Computed values

HfTiSnS6 (space group Cm), sheet, 3 layers; rVV10; m_e* 0.60 m_0
CoTeMoO6 (space group P21212, No. 18), nanosheet, layer count 1; HSE06 (remark: not the ground state); m_e* 0.97 m_0
LiCsTeCl6 (space group P312, No. 149); r²SCAN+D3(BJ)-ATM+SOC; m_e* 2.41 m_0
Zr2PbBaO6 (space group R3, No. 146); r²SCAN; m_e* 1.30 m_0
AlAgMg2Se4 (space group I-42m, No. 121); r²SCAN; m_e* 0.19 m_0
HgAg2GeS4 (space group I-4, No. 82); LDA; m_e* 0.06 m_0
Sn2CdPbS4 (space group Pm, No. 6); rVV10; m_e* 0.19 m_0
In4Te3S (space group Pm, No. 6); r²SCAN (remark: doubtful: it relaxed to a cell whose proportions differ from the given one's by over 8%); m_e* 0.32 m_0
SnGeSi2O8 (space group P1, No. 1); LAK; m_e* 0.60 m_0
HfNiGe (space group F-43m); HSE03; m_e* 0.48 m_0
CuI (space group P-3m1), sheet, 2 layers; LDA; m_e* 0.25 m_0
Ga4InAlTe3S3 (space group Cm, No. 8); SCAN+rVV10; m_e* 0.31 m_0
BeTl2GeTe4 (space group I-42m); HSEsol; m_e* 0.52 m_0
InAl2Ga2Sb5 (space group Imm2); LDA; m_e* 0.04 m_0
TiSi3O8 (space group P3m1, No. 156); PBEsol (remark: doubtful); m_e* 4.38 m_0
InAlPSb (space group P3m1); HSE06; m_e* 0.14 m_0